Compound; System; Functional; Remark; Molecular E_ads, negative for exothermic adsorption [eV]
fluorine-functionalized amorphous SiO2 at a coverage of 4.1 F/nm²; aniline adsorbed, 1.45 nm² of surface per supercell; r2SCAN+rVV10; "not checked against measurements; one patch of a glass that a learned potential made; the slab has a lower form"; -0.70
bare Ru(0001) surface; "tetrakis(dimethylamido)titanium adsorbed on a full inhibitor layer of bis(dimethylamino)dimethylsilane (bound by SiMe2(NMe2)2 → SiC6H17N2* + ½ H2; 1.9 per nm²), 1.57 nm² of surface per supercell"; rev-vdW-DF2//r2SCAN+rVV10; not checked against measurements; -0.54
bare Mo(110); "MoCl5 adsorbed on a full inhibitor layer of 1-octanethiol (bound by OctSH → C8H17S* + ½ H2; 5.9 per nm²), less one molecule per cell,, 1.54 nm² cell"; rev-vdW-DF2//r2SCAN+rVV10; "not checked against measurements; it binds more strongly between the inhibitors; the adsorbed precursor is ionized, so this holds only at about one per cell; the reference layer relaxed to a lower form"; -1.22
bare Cu(111) surface; "tricarbonyl(trimethylenemethane)ruthenium adsorbed on a full inhibitor layer of 1-hexyne (bound by BuCCH → C6H9* + ½ H2; 6.1 per nm²), less one molecule per cell,, 1.48 nm² of surface per supercell"; r2SCAN+rVV10; not checked against measurements; -0.49
amorphous HfO2 with 6.7 OH/nm²; "tricarbonyl(trimethylenemethane)ruthenium adsorbed on a full inhibitor layer of 3-hexyne (bound by hexyne + H* → C6H11*; 2.5 per nm²), less one molecule per cell,, 1.19 nm² of surface per supercell"; rev-vdW-DF2//r2SCAN+rVV10; "not checked against measurements; one patch of a glass that a learned potential made"; -0.69
pristine (100) surface of TiN; "bis(ethylcyclopentadienyl)ruthenium adsorbed on a full inhibitor layer of butyltrihydroxysilane (bound by Si(nBu)(OH)3 → SiC4H11O3* + ½ H2; 5.6 per nm²), less one molecule per cell,, 1.78 nm² of surface per supercell"; r2SCAN+rVV10; not checked against measurements; -0.66
bare W(110) surface; "HfCl4 adsorbed on a full inhibitor layer of dichlorodimethylsilane (bound by SiMe2Cl2 → SiC2H6* + 2 Cl*; 2.0 per nm²), 1.48 nm² of surface per supercell"; rev-vdW-DF2//r2SCAN+rVV10; "not checked against measurements; the inhibitors move aside, over an unknown barrier"; -0.94
amorphous Al2O3 with 7.2 OH per nm²; tetrakis(dimethylamido)titanium adsorbed, 1.11 nm² cell; ωB97M-V//r2SCAN+rVV10; "not checked against measurements; one patch of a glass that a learned potential made; the slab has a lower form"; -1.72
NH2/NH-terminated amorphous Si3N4 (4.3 NH2/nm², 4.3 NH/nm²); trihydrido(trimethylamine)aluminium adsorbed, 1.16 nm² of surface per supercell; r2SCAN+rVV10; "not checked against measurements; one patch of a glass that a learned potential made; the slab has a lower form"; -1.09
amorphous TiO2 with 4.1 OH/nm²; "tetrakis(dimethylamido)hafnium adsorbed on a full inhibitor layer of aniline (bound by aniline + OH* → C6H6N* + H2O; 2.7 per nm²), less one molecule per cell,, 1.46 nm² of surface per supercell"; optB88-vdW//r2SCAN+rVV10; "not checked against measurements; one patch of a glass that a learned potential made"; -2.43
amorphous Ta2O5 with 4.7 OH/nm²; "bis(ethylcyclopentadienyl)ruthenium adsorbed on a full inhibitor layer of aniline (bound by aniline + OH* → C6H6N* + H2O; 3.9 per nm²), 1.27 nm² of surface per supercell"; rev-vdW-DF2//r2SCAN+rVV10; "not checked against measurements; one patch of a glass that a learned potential made; the slab has a lower form"; -0.65
OH-terminated wz-CoO(0001), 5.7 bridge-bonded OH per nm², a model for cobalt's native oxide; "bis(ethylcyclopentadienyl)ruthenium adsorbed on a full inhibitor layer of butanethiol (bound by BuSH + OH* → C4H9S* + H2O; 5.7 per nm²), less one molecule per cell,, 1.40 nm² of surface per supercell"; rev-vdW-DF2//r2SCAN+rVV10; "not checked against measurements; this method nearly closes the oxide's gap"; -0.52
bare Si(100), with buckled dimers (p(2×2)); Si2H6 adsorbed, 1.18 nm² cell; optB88-vdW//r2SCAN+rVV10; not checked against measurements; -0.68